Simulation summary

Calculations on BeCN2 [P-1] with r²SCAN yield a net spin moment of 0.00 Bohr magnetons per atom.
With r²SCAN, we obtain for monoclinic Si4N5 [C2/m] a formation energy per atom of -1.16 eV atom⁻¹.
Calculations on tetragonal TiZnGa2 [P4/mmm] with r²SCAN yield a calculated bandgap of 0.00 eV.
Calculations on trigonal Sn4Se9 [P-3m1] with r2SCAN+rVV10 (remark: the magnetic order is undecided) yield a maximum local moment m_max of 0.35 Bohr magnetons, a net magnetization of 0.00 T, a magnitude of the spin polarization at the Fermi level of 0.00 % and a lowest energy among non-FM spin configurations, referenced to FM of -3 meV per magnetic atom.
Calculations on rhombohedral Mo3Te4 [R-3] with r²SCAN yield a calculated bandgap of 0.00 eV. In experiments on it, the band gap is 0 eV (hR15, a metal, no gap).
Calculations on triclinic Y11W12SbO48 [P1] with r2SCAN+U yield a theoretical density of 7.19 g/cm³ and a ΔE vs. competing phases of 91 meV per atom.
With r²SCAN, we obtain for v_Ge^{0} in orthorhombic Li4GeSiO6 [Pmn21] (Ge-rich) a defect formation enthalpy ΔH_f of 8.31 eV.
With the study of doping limits (r2SCAN, against HSE06's band edges), we obtain for orthorhombic Ba2MgTe3 [Pnma] an n-type Fermi-level pinning position below the conduction band edge of -0.25 eV.
Calculations on cubic OsTeSe [P213] with r2SCAN+rVV10 yield a theoretical density of 11.08 g/cm³, a ΔE vs. competing phases of 20 meV per atom and a cohesive energy of the solid of 4.80 eV atom⁻¹.
Calculations on monoclinic VSbO5 [Cc] with r2SCAN+U yield a theoretical density of 5.51 g/cm³ and a ΔE vs. competing phases of 37 meV per atom.
With r2SCAN+rVV10, we obtain for triclinic BPSeS2 [P-1] a theoretical density of 3.03 g/cm³, a ΔE vs. competing phases of 0 meV per atom and a cohesive energy of the solid of 4.06 eV atom⁻¹.
With r²SCAN, we obtain for tetragonal Ni8Al2P [I4/mmm] a theoretical density of 7.52 g/cm³, a ΔE vs. competing phases of 26 meV per atom, a cohesive energy of the solid of 4.81 eV atom⁻¹ and a DOS at E_F of 0.44 per eV per atom.
With HSE, we obtain for SnGeSi6 [R3m] a net spin moment of 0.00 Bohr magnetons per atom.
With r²SCAN, we obtain for double perovskite Ba2CaIrO6 a formation energy per atom of -2.39 eV atom⁻¹.
With r²SCAN, we obtain for ZrBi2 [I4/mcm] a theoretical density of 10.55 g/cm³, a ΔE vs. competing phases of 11 meV per atom, a cohesive energy of the solid of 3.75 eV atom⁻¹ and a DOS at E_F of 0.22 per eV per atom.
Calculations on triclinic Li2Cr2O7 [P-1] with r2SCAN+rVV10 yield a compression modulus of 40 GPa.